Simulation summary

At the r²SCAN+rVV10 level, Gd-doped antipolar orthorhombic Pbca Hf$_{0.5}$Zr$_{0.5}$O$_2$ with 6.25% Gd on the cation sites and 1.56% charge-compensating O vacancies on the O sites (Hf$_{15}$Zr$_{15}$Gd$_2$O$_{63}$ SQS supercell, one configuration, matched to the polar phase's (111) plane at -3% biaxial strain, own lowest-energy orientation) shows a mean Bader charge of Gd of 2.18 e, a mean Bader charge of Hf of 2.72 e, a mean Bader charge of Zr of 2.68 e and a mean Bader charge of O of -1.35 e.